Simulation summary

transition-state theory on r2SCAN+rVV10 with PBEsol's prefactor gives Zn/Pd(111) (single adatom, B step, triangular microfacet) (remark: this method missed its lab check on barriers; the slab's magnetism may be an artefact; the prefactor is assumed, and may be tenfold off) an interlayer mass-transport rate per path, exchange mechanism, downward, at 25 °C of 7.3e+07 s⁻¹, an interlayer mass-transport rate per path, exchange mechanism, downward, at 100 °C of 5.8e+08 s⁻¹, an interlayer mass-transport rate per path, exchange mechanism, downward, at 250 °C of 6.2e+09 s⁻¹ and an interlayer mass-transport rate per path, exchange mechanism, downward, at 400 °C of 2.3e+10 s⁻¹.